First-principles data

We ran r2SCAN+rVV10 on CrPSe3 in Pnma, orthorhombic and found that its magnetization M is 0.6 μB/atom.